Computed values

Calculations on the reaction In-O + H2S → In-SH + H-O of one molecule with one In-O bond in InGaZnO4 in non-crystalline form (for one 2.12 Å bond chosen as representative, with 5 O around the In under attack and 4 In around the leaving O, at 90°, 99° and 117° to the bond) with r2SCAN+rVV10 (remark: a learned potential made the glass; other bonds change too) yield a ΔE_ZPE (free gas + empty glass → pre-reactive complex) of 0.16 eV. With r2SCAN+rVV10, we obtain for the reaction W-O + NH3 → W-NH2 + H-O of one molecule with one W-O bond in amorphous WO3 (at one 1.94 Å bond picked for a low transition state, with the attacked W bonded to 5 O, and the leaving O to 2 W at an angle of 105° to the bond) (remark: a learned potential made the glass; other bonds change too; its cells are open ones, with large voids; counted from a lower form of the glass) a ΔE_ZPE (free gas + empty glass → pre-reactive complex) of 0.14 eV, a ZPE correction to the TS energy (relative to the gas-phase molecule and the empty glass) of -0.01 eV and a ZPE(products) − ZPE(free reactant molecule) − ZPE(empty glass) of 0.06 eV. Calculations on the reaction Si-N + H2S → Si-SH + H-N of one molecule with one Si-N bond in amorphous SiOCN with 11% H (modelled as Si40O40N18C10H14) (at one 1.74 Å bond picked for a low transition state, with the attacked Si bonded to 1 O, 1 N and 2 C, and the leaving N to 1 H and 2 Si at angles of 113° and 121° to the bond) with r2SCAN+rVV10 (remark: the glass is a bond-switching model) yield a ΔE_ZPE (free gas + empty glass → pre-reactive complex) of 0.08 eV. Calculations on the reaction La-O + NH3 → La-NH2 + H-O of one molecule with one La-O bond in amorphous La2O3 (at one 2.55 Å bond picked for a low transition state, with the attacked La bonded to 6 O, and the leaving O to 4 La at angles of 89°, 94° and 122° to the bond) with r2SCAN+rVV10 (remark: a learned potential made the glass; other bonds change too) yield a ΔE_ZPE (free gas + empty glass → pre-reactive complex) of 0.10 eV.